First-principles data

crystal  symmetry  functional  remark  ΔE_mix vs. Pm-3m Fe3Ge and Pm-3m Co3Ge [meV/atom]
Fe2CoGe (iron cobalt germanide)  P4/mmm  RPA@PBEsol  doubtful: it includes the strain energy of another functional's geometry  -31.25
FeCo2Ge (iron cobalt germanide)  P4/mmm  r2SCAN  doubtful: the cell and its end members may not have kept one structure  -192.4